Task: estimate the r2SCAN on HSE06 geometries result for a Sr–Ta defect pair (SrHf–TaHf) in monoclinic hafnium oxide (P21/c) (charge 0, spin 1/2, about C1 symmetry, nucleus: Hf with 7 O at 1.97 to 2.41 Å, 2.09 Å from the atom with the most spin).
Answer: net spin on the atom (in its Voronoi cell) -0.012 electrons

Task: estimate the HSE06 result for Ca on Sn's site in rutile SnO2 (P42/mnm) (charge +1, spin 3/2, about Cs symmetry, nucleus: Sn with 6 O at 2.00 to 2.13 Å, 2.13 Å from the atom with the most spin) (remark: the ground state is unsure).
Answer: net spin on the atom (in its Voronoi cell) -0.006 electrons, net s spin on the atom (in its PAW sphere) -0.004 electrons, net p spin on the atom (in its PAW sphere) -0.007 electrons, net d spin on the atom (in its PAW sphere) -0.002 electrons and net f spin on the atom (in its PAW sphere) 0.001 electrons

Q: What does PBEsol on HSE06 geometries give for the P–vacancy pair (PGe–VGe) in diamond-cubic germanium (Fd-3m) (at the measured lattice, charge 0, spin 1/2, about Cs symmetry, nucleus: Ge with 4 Ge at 2.44 to 2.47 Å, 4.18 Å from the atom with the most spin, mean of 2 alike) (remark: probably depends on the cell's size; sensitive to the k-mesh)?
A: The net spin on the atom (in its Voronoi cell) is 0.032 electrons.

Q: What does r2SCAN on HSE06 geometries give for interstitial Be in diamond cubic Si (Fd-3m) (charge +1, spin 1/2, about D3d symmetry, nucleus: Si with 4 Si at 2.35 to 2.36 Å, 5.24 Å from the atom with the most spin, mean of 12 alike)?
A: The net spin on the atom (in its Voronoi cell) is 0.008 electrons.

Task: estimate the r2SCAN on HSE06 geometries result for Cr at the Hf position (CrHf) in ordered Hf0.5Zr0.5O2 (Pc) (polar orthorhombic phase, Hf and Zr in alternate (001) planes, charge 0, spin 1, about C1 symmetry, nucleus: Cr with 6 O at 1.79 to 2.15 Å, part of the defect and with the most spin).
Answer: net spin on the atom (in its Voronoi cell) 2.021 electrons

Task: estimate the DD-PBE0 on HSE06 geometries result for Os at the Ga position (OsGa) in alpha-gallium nitride (charge +2, spin 1/2, about Cs symmetry, nucleus: Os with 4 N at 1.88 to 1.96 Å, part of the defect and with the most spin).
Answer: net spin on the atom (in its Voronoi cell) 0.612 electrons

Task: estimate the HSE06 result for Tc at the Si position (TcSi) in 4H-silicon carbide (4H polytype, charge 0, spin 1/2, on the quasi-cubic site of Si, about C1 symmetry, nucleus: Si with 4 C at 1.87 to 1.89 Å, 3.1 Å from the atom with the most spin).
Answer: net spin on the atom (in its Voronoi cell) 0.009 electrons, net s spin on the atom (in its PAW sphere) 0.002 electrons and net p spin on the atom (in its PAW sphere) 0.005 electrons

Task: estimate the r2SCAN on HSE06 geometries result for Re at the Mg position (ReMg) in periclase (magnesium oxide) (charge +3, spin 1, about D4h symmetry, nucleus: Re with 6 O at 1.95 to 2.02 Å, part of the defect and with the most spin).
Answer: net spin on the atom (in its Voronoi cell) 1.426 electrons

Task: estimate the PBEsol on HSE06 geometries result for Li on Ga's site next to Si on Ga's site in beta-Ga2O3 (C2/m) (charge +1, spin 1, on the Ga site with 4 O at a mean 1.84 Å and the Ga site with 4 O at a mean 1.84 Å, about C1 symmetry, nucleus: Si with 4 O at 1.61 to 1.67 Å, part of the defect, 3.52 Å from the atom with the most spin).
Answer: net spin on the atom (in its Voronoi cell) 0.000 electrons

Q: What does r2SCAN on HSE06 geometries give for a F–F defect pair (F_O–F_i) in monoclinic zirconia (charge -1, spin 1/2, on the O site with 3 Zr at a mean 2.09 Å, about C1 symmetry, nucleus: Zr with 6 O at 2.03 to 2.30 Å and 1 F at 2.34 Å, 3.42 Å from the atom with the most spin)?
A: The net spin on the atom (in its Voronoi cell) is 0.040 electrons.

Task: estimate the DD-PBE0 on HSE06 geometries result for a Ti–H defect pair (Ti_Al–H_i) in wurtzite aluminum nitride (P63mc) (charge -1, spin 1/2, about Cs symmetry, nucleus: Ti with 1 H at 1.73 Å and 4 N at 1.99 to 2.13 Å, part of the defect and with the most spin).
Answer: net spin on the atom (in its Voronoi cell) 0.837 electrons

Q: What does PBEsol on HSE06 geometries give for Zn at the Y position (ZnY) in cubic yttrium oxide (Ia-3) (charge 0, spin 1/2, on the Y site with 6 O at a mean 2.28 Å, about C1 symmetry, nucleus: Y with 6 O at 2.23 to 2.37 Å, 2.37 Å from the atom with the most spin) (remark: a lower, rearranged state exists)?
A: The net spin on the atom (in its Voronoi cell) is -0.005 electrons.